First-principles data

Compound & Symmetry & Theory & Remark & Formation energy [eV/atom] \\
\hline
orthorhombic Nb4Mo3Ru & #47 & OFR2 & - & -0.20 \\
orthorhombic LaNi2BiC & #63 & rSCAN & doubtful: it includes the strain energy of another functional's geometry & -0.24 \\
ZnAlB4 & Immm & PBEsol+D3 & - & 0.06 \\
AuGeBi & P3m1 & LDA & - & 0.03 \\
Na2TiCl6 & P-3m1 & WC & doubtful: it includes the strain energy of another functional's geometry & -1.67 \\
cubic Nb2CrMn & #225 & r²SCAN-L & - & -0.03 \\
tetragonal BaGa2O4 & #88 & PBEsol & - & -1.99 \\
tetragonal SrGaAlSe4 & #125 & r²SCAN+D3(BJ) & - & -1.35 \\
monoclinic Hg2AtBr3 & #8 & r²SCAN+D3(BJ) & - & -0.67 \\
monoclinic Y2CuAl3 & #8 & r²SCAN+SOC & - & -0.51 \\
tetragonal ScTiAg4Al2 & #123 & PBEsol & - & -0.26 \\
tetragonal YPdRhGe2 & #119 & LDA & - & -0.88 \\
orthorhombic Zr3NbN4 & #25 & r2SCAN & - & -1.73 \\
tetragonal BaZn3Al4 & #123 & PBEsol & - & -0.16 \\
trigonal Mg3In2 & #164 & PET-MAD-S 1.6 (machine-learned potential) & - & -0.04 \\
cubic ordered Rb0.5K0.5ZnF3 & #225 & r2SCAN & - & -2.84 \\